Computed values

An In atom (bonded to 5 O; to 4 O without the defect; 3.10 Å from the defect) at interstitial H (charge -1; as a hydroxyl; nearest metals Ga at 2.4 Å, In at 2.6 Å, In at 2.7 Å, Ga at 2.7 Å and Ga at 2.9 Å) in a-InGaZnO$_4$ (low density, 5.53 g/cc) was studied in r²SCAN (remark: not checked against measurements; a learned potential made the glass; metals trap two of the electrons, and in HSE06 such forms are almost never as stable as charge +1; without the cell's charged background, about 0.2 eV higher per unit of positive charge; with the core hole its sign may differ), where its initial-state chemical shift of the In 1s binding energy from its mean in the defect-free film equals 0.06 eV and its defect-induced initial-state shift in the In 1s binding energy of the same atom equals -0.19 eV.